DFT results

* hydroxylated (101) face of α-cristobalite SiO$_{2}$ with 4.9 OH nm⁻² present as single silanols, band of the Hf-Cl stretch of Cl bonded to Hf (one mode per cell) at the reacting site after the step O-HfCl3* + NH3 → O-HfCl2(NH2)* + HCl (earlier: HfCl4 binds at O-H and loses Cl as HCl), slab model with a cell area of 1.6 nm²: r2SCAN+rVV10 (remark: not checked against measurements; the product may have lower forms; less sure, as it couples to atoms that were held) IR intensity per cell with the field normal to the surface 35 km/mol
* InGaZnO$_{4}$ (amorphous), Zn atom (bonded to 4 O; 3.60 Å from the defect) at an O vacancy (charge 0; the missing O was bonded to 1 Ga and 2 Zn; nearest metals Ga at 1.5 Å, Zn at 1.5 Å, Zn at 2.2 Å, Ga at 3.2 Å and Ga at 3.6 Å): r²SCAN (remark: such values missed their lab check; a learned potential made the glass) ⁶⁷Zn quadrupolar coupling constant C_Q 14.4 MHz, quadrupolar asymmetry parameter η$_{Q}$ 0.44